hexagonal BaTiO3; r2SCAN with the gap of HSE06, with independent particles; 633 nm k value of the film: 0.00; refractive index n of the film at 633 nm: 2.29
ordered Mg0.5Zn0.5Se (Pmn21), (010) surface plane; r2SCAN+rVV10; ionization energy: 6.44 eV
ordered CdSe0.2S0.8 (P21); HSE; calculated Eg: 2.08 eV
magnesium mercury telluride (MgHg2Te3) (Imm2); a fit to the RPA's screening (on r2SCAN's bands); range-separation parameter: 1.10 Å⁻¹
intermetallic Ti4NiBi2 (I4/mcm); r²SCAN; heat of formation: -0.34 eV/atom
ordered Mg0.5Cd0.5Se (Pmn21), temperature: 300; HSE; lattice thermal conductivity along the c axis at room temperature (BTE, HSE06): 6.50 W m-1 K-1
copper titanium selenide (Cu4TiSe4) (P-43m); r²SCAN; mass density: 5.80 g cm⁻³; ΔE vs. competing phases: 6 meV per atom; cohesive energy Ec: 3.95 eV/atom
strontium zinc oxide (SrZnO2) (Pnma); r²SCAN; clamped-ion permittivity ε∞ computed with the r2SCAN functional: 3.88
Sc2SbS (Pnma); r²SCAN; net spin moment: 0.00 μB/atom
Hf5Ge2Sb2 (Cmce); r2SCAN, from the optical spectrum; free-carrier plasma energy: 2.23 eV
magnesium ruthenium fluoride (MgRuF6) (R-3); r²SCAN; calculated smallest direct band-gap energy Eg,dir: 0.74 eV
zirconium tin oxide (ZrSnO4) (Cmmm); r2SCANh; volume per atom: 12.4 Å³/atom
calcium aluminum selenide (CaAl2Se4) (Cccm); r²SCAN; clamped-ion permittivity ε∞ computed with the r2SCAN functional: 5.38
scandium gallium oxide (ScGaO3) (C2/m), temperature: 300; r²SCAN; r2SCAN BTE lattice thermal conductivity along c at room temperature: 18.33 W m-1 K-1
mu-phase Ta7Fe6; r2SCAN+rVV10; mass density: 13.95 g cm⁻³; ΔE vs. competing phases: -5 meV per atom; cohesive energy Ec: 6.82 eV/atom; DOS at EF: 0.74 per eV per atom
Ga2GeSe (I-42d); Boltzmann equation in r2SCAN; wave-like tunneling fraction of the lattice thermal conductivity at room temperature from the Boltzmann transport equation with r2SCAN: 1.87 %; ratio of κL in the most conductive direction to that in the least conductive at room temperature (Boltzmann transport, r²SCAN): 1.03; minimum over directions of the lattice thermal conductivity κl at room temperature from r2SCAN Boltzmann transport: 9.67 W m-1 K-1; average relative linewidth ⟨Γ/ω⟩ at room temperature from the r2SCAN phonon Boltzmann equation: 1.15 %; orientationally averaged κ_lat at room temperature from r2SCAN: 9.84 W m-1 K-1
ordered Hg0.2Cd0.8S (I-4m2); Boltzmann equation in r2SCAN; ratio of κL in the most conductive direction to that in the least conductive at room temperature (Boltzmann transport, r²SCAN): 2.26; minimum over directions of the lattice thermal conductivity κl at room temperature from r2SCAN Boltzmann transport: 1.27 W m-1 K-1; r2SCAN average phonon linewidth-to-frequency ratio at room temperature: 2.2 %; lattice thermal conductivity (κxx + κyy + κzz)/3 at room temperature (r2SCAN, BTE): 2.33 W m-1 K-1
intermetallic Fe3Pd4 (C2/m); r2SCAN, from the optical spectrum; free-carrier plasma energy: 5.30 eV
sodium magnesium tin telluride (Na2MgSnTe4) (I-42m); an independent-particle absorption spectrum (r2SCAN+rVV10, shifted to G0W0's gap); calculated blueshift of the optical absorption onset from the electronic band gap: 0.84 eV; 589 nm birefringence: 0.317; refractive index at 589 nm: 2.99
tantalum carbide (Ta2C) (P-31m), (10-11) surface plane; r²SCAN; work function: 3.25 eV
chromium sulfide (Cr5S8) (C2/m); r2SCAN+rVV10; heat of formation: -1.00 eV/atom
V2O3 (C2/c); Boltzmann equation in the hybrid HSE06 (remark: without scattering by spins); κph anisotropy ratio (max/min, 300 K, HSE06-BTE): 1.12; smallest principal value of the lattice thermal conductivity tensor at room temperature (HSE06): 20.9 W m-1 K-1; average lattice thermal conductivity at room temperature from the Boltzmann transport equation (HSE06): 22.04 W m-1 K-1
Na2ZnGeO4 (Pc); r²SCAN; modulus of elasticity in shear: 30 GPa; elastic modulus: 79 GPa
tin telluride (Sn2Te3) (P4/nmm); r2SCAN+rVV10; modulus of elasticity in shear: 14 GPa; elastic modulus: 39 GPa